Calculated properties

At the HSE06 on r²SCAN geometries level, an O atom (bonded to 1 In, 1 Ga and 1 Zn at 1.82 to 2.08 Å) in underdense amorphous InGaZnO4 of density 5.53 g/cm³ (defect-free, melt-quenched sample 7) (remark: such values missed their lab check; a learned potential made the glass; the sign means little, as η is near 1) shows a nuclear quadrupole coupling constant C_Q of ¹⁷O of -4.63 MHz.